Simulation summary

We ran rev-vdW-DF2 on cyclo[CH(SiI)CHCHCHCH]* → cyclo[CH(Si)CHCHCHCH]* + I* over Si-terminated C49-TiSi2(021) in the a < c < b axis setting (remark: this method missed its lab check; the barrier may be too low, as DFT didn't follow the whole path) and found that its transition-state energy relative to the adsorbed reactant is 0.34 eV.
We ran transition-state theory on r2SCAN+rVV10 on the reaction W-O + HBr → W-Br + H-O of one molecule with one W-O bond in amorphous WO3 network (for one representative 1.91 Å W–O bond, attacked W coordinated by 5 O, leaving O by 2 W, W–O–W angle 108°) (remark: not checked against measurements; a learned potential made the glass; its cells are open ones, with large voids; may be several orders of magnitude too high; the search is unsure in glasses with a metal; the attacked bond doesn't fully break; no tunnelling or back reaction) and found that its log10 rate coefficient (s⁻¹, molecule already at the bond, 25 °C) is 0.0 and its log10 of the reaction rate per bond in s⁻¹ at 25 °C, in equilibrium with the gas at 1 bar is 0.0.